Q: What does r2SCAN+rVV10 give for the reaction S-H* + InMe3 → S-InMe2* + CH4 (first ligand exchange) on zinc-blende ZnS(110), one H2S per top Zn site, one third split into SH and H (1.22 nm² supercell)?
A: The TS distance between the H and C atoms that become bonded is 1.62 Å, the TS distance between the In and S atoms that become bonded is 3.67 Å, the d(S–H) at the TS (bond cleaved) is 1.54 Å, the d(In–C) at the TS (bond cleaved) is 2.33 Å and the νi(TS), lower bound is 645 cm^-1.